Calculated properties

Formula & Case & Functional & Remark & Result \\
\hline
fcc Cu(210) with a flat, clean surface & primitive surface cell & PBEsol + Boltzmann transport & the same calculation in r2SCAN missed its lab check & complement of the specularity parameter, 1 - p (0 for specular scattering) 0.502; current-direction-averaged slope of film resistivity versus inverse thickness per surface, thick-film limit 6.38 μΩ cm nm; thickness-normalised excess resistivity Δρ·d for one surface of a thick film, current in the [001] direction 7.55 μΩ cm nm; thickness-normalised excess resistivity Δρ·d for one surface of a thick film, current in the [1$\bar{2}$0] direction 5.22 μΩ cm nm; diffuse scattering fraction 1 - p before relaxation (0 for specular scattering) 0.515; surface-scattering contribution to the resistivity–thickness product per surface, thick-film limit, for fully diffuse scattering (p = 0) 12.70 μΩ cm nm \\
hcp Ru(11-20) roughened by 0.75 monolayer of its own atoms on random lattice sites & mean of 2 samples, 80 Å² surface cell & PBEsol + Boltzmann transport & the same calculation in r2SCAN missed its lab check & complement of the specularity parameter, 1 - p (0 for specular scattering) 0.802; current-direction-averaged slope of film resistivity versus inverse thickness per surface, thick-film limit 6.20 μΩ cm nm; thickness-normalised excess resistivity Δρ·d for one surface of a thick film, current in the [0001] direction 3.59 μΩ cm nm; thickness-normalised excess resistivity Δρ·d for one surface of a thick film, current in the [1$\bar{1}$00] direction 8.82 μΩ cm nm \\
CsCl-type NiAl(110) with an ordered adlayer of one H atom per primitive surface cell & primitive in-plane cell & PBEsol + Boltzmann transport & the same calculation in r2SCAN missed its lab check on pure metals; the layer's order was imposed; the layer has no moiré or disorder to scatter from & complement of the specularity parameter, 1 - p (0 for specular scattering) 0.783; current-direction-averaged slope of film resistivity versus inverse thickness per surface, thick-film limit 10.79 μΩ cm nm; thickness-normalised excess resistivity Δρ·d for one surface of a thick film, current in the [001] direction 7.62 μΩ cm nm; thickness-normalised excess resistivity Δρ·d for one surface of a thick film, current in the [1$\bar{1}$0] direction 13.94 μΩ cm nm \\
θ-CuAl$_2$(110) (Al-terminated) with one F_ads per cell & cut with its top layer 1.35 Å above the next (Al) layer, termination variant 1, 163 Å² surface cell & r²SCAN + Boltzmann transport & this method missed its lab check on pure metals & complement of the specularity parameter, 1 - p (0 for specular scattering) 0.484; current-direction-averaged slope of film resistivity versus inverse thickness per surface, thick-film limit 6.33 μΩ cm nm; thickness-normalised excess resistivity Δρ·d for one surface of a thick film, current in the [001] direction 5.39 μΩ cm nm; thickness-normalised excess resistivity Δρ·d for one surface of a thick film, current in the [1$\bar{1}$0] direction 7.29 μΩ cm nm; σ$_d$ (diffuse scattering, per defect) 15.9 Å²; increase in ρt over the clean surface, normalized to 1 defect per nm² 2.08 μΩ cm nm \\